DFT results

1. N2O precursor or reactant on a dried a-SiO2 film surface with strained, exposed Si and 1.4 free OH/nm², associative (non-dissociative) adsorption at 0.69 nm⁻²: r2SCAN+rVV10 (remark: one small patch, and a learned potential made the glass; the surface is metastable, as it has a lower form) deformation energy of the substrate 0.02 eV, deformation energy of the adsorbate 0.00 eV, adsorbate-surface interaction energy relative to the deformed fragments -0.37 eV, nonlocal dispersion contribution to the adsorption energy -0.19 eV, zero-point vibrational energy difference upon adsorption 0.03 eV, highest harmonic vibrational frequency of the adsorbate 2355 cm-1
2. TMA adsorbed on Si(100)-(2×1) with one Br on each dimer atom, associative (non-dissociative) adsorption at 0.85 nm⁻²: r2SCAN+rVV10 (remark: at best metastable, as a reacted form is lower in r2SCAN+rVV10) deformation energy of the substrate 0.01 eV, deformation energy of the adsorbate 0.02 eV, adsorbate-surface interaction energy relative to the deformed fragments -0.47 eV, nonlocal dispersion contribution to the adsorption energy -0.26 eV